First-principles data

According to DFT-r2SCAN, Co3Pd2 intermetallic in I4/mmm has a shear modulus of 49 GPa and a Young's modulus of 134 GPa. According to r2SCAN+rVV10, the (101) As32 Cd7 Ge8 Hf1 In16 surface in I-42m has a surface energy of 0.86 J/m2. According to DFT-r2SCAN, NaZrNi intermetallic in Cmcm has a bulk modulus of 29 GPa. According to DFT-PBEsol, VFe2B4 in Immm has a shear modulus of 206 GPa and a Young's modulus of 507 GPa. At the DFT-r2SCAN level, Y2CuAg intermetallic in P4/mmm shows a formation energy of -0.27 eV/atom. According to DD-r2SCANH with spin-orbit coupling, the strontium tungsten oxide Sr3W2O9 in C2/c has an excess of the least direct gap over the band gap by DD-r2SCANH of 0.00 eV. According to DFT-r2SCAN, C2 Hf3 N1 in P-3m1 has a density of 13.00 g/cm³, an energy above competing phases of 7 meV/atom, a cohesive energy of 7.99 eV/atom and a states at Fermi level of 0.15 per eV per atom. At the DFT-PBEsol level, MnGa2 intermetallic in P4/mmm shows a formation energy of -0.16 eV/atom. When PbTe (Fm-3m) is measured, the band gap is 0.3 eV (298 K). According to vdW-DF-cx, rock salt lead telluride in Fm-3m has a theoretical band gap of 0.72 eV. According to r2SCAN+rVV10, a (0001)-oriented surface of Y3Zn2Al intermetallic in P-3m1 has a work function of 3.40 eV. According to r2SCANh, wurtzite-stannite copper cadmium germanium sulfide in Pmn21 has a formation energy of -0.56 eV/atom. At the DFT-r2SCAN level, Ta2RhAl3 intermetallic in P63/mmc shows a formation energy of -0.63 eV/atom. At the DFT-r2SCAN level, Ne_{i} in monoclinic cobalt monogermanide in C2/m (remark: with one Co atom pushed out of its site) shows a volume that one added Ne atom takes up of 17.3 Å³. According to DFT-r2SCAN, a (100)-oriented surface of erbium indium sulfide Er3InS6 in Pnnm (remark: 4f levels left out) has an ionization potential of 6.03 eV. At the a learned potential (on structures that it relaxed and DFT didn't) level, orthorhombic beryllium silicon nitride (ion: H, by: interstitial, charge: 0, directions: 1) shows a migration barrier for interstitial H in a neutral cell along the easiest path, by a learned potential of 0.89 eV. At the DFT-r2SCAN level, the (1-11) As1 Ga3 In28 O48 surface in P-1 (remark: may be polar) shows a surface energy of 0.98 J/m2. According to r2SCAN+rVV10, AgGaSnSe4 in I-4 has a volume of 26.8 Å³/atom. At the r2SCAN+rVV10 level, neutral V_{Te} in As1 Sc5 Te5 in C2/m (Te-rich) shows a formation energy of 3.82 eV. At the learned potential, on a structure that it relaxed and DFT didn't level, a (001)-oriented surface of TaIr3Al2 intermetallic in P4/mmm shows an adsorption energy of CO by a learned potential, on a structure that it relaxed and DFT didn't of -1.52 eV. According to r2SCAN with spin-orbit coupling, the strontium mercury sulfide SrHgS2 in R-3m has a spin splitting at the valence edge in r2SCAN of 0.000 meV, a linear coefficient of the valence edge's spin splitting in r2SCAN of 0.00 eV Å, a share of Rashba's pattern in the valence edge's spins in r2SCAN of 0.00 %, a spin splitting at the conduction edge in r2SCAN of 0.000 meV and a linear coefficient of the conduction edge's spin splitting in r2SCAN of 0.00 eV Å. At the DFT-r2SCAN level, the (110) surface of Pb3ZrTi2O9 in Pmm2 shows a surface energy of 0.90 J/m2. At the DFT-r2SCAN level, La6Ir3Ga in P21/m shows a volume of 30.0 Å³/atom. According to DFT-r2SCAN, the iron gallium germanide Fe3GaGe2 in P6/mmm has a mean energy of a set of vacancies of 1.84 eV. At the DFT-r2SCAN level, the (11-26) surface of Zr2TaB6 in P6/mmm shows a surface energy of 2.63 J/m2.